{"formula": "4H-carborundum", "case": "V(C)-V(Si) complex, 4H polytype, charge 0, spin 1, on the hexagonal site of Si and the quasi-cubic site of C, about Cs symmetry, nucleus: C with 4 Si at 1.88 to 1.91 Å, 2.97 Å from the atom with the most spin, mean of 2 alike", "xc": "HSE", "remark": "the ground state is unsure", "isotropic HFCC for ¹³C [MHz]": 6.46, "dipolar ¹³C hyperfine coupling constant T (A∥ = a_iso + 2T) [MHz]": 1.55, "net spin within the atom's Voronoi cell [electrons]": 0.027, "PAW-sphere s spin population of the atom [electrons]": 0.002, "atomic p spin population ρp (PAW sphere) [electrons]": 0.015}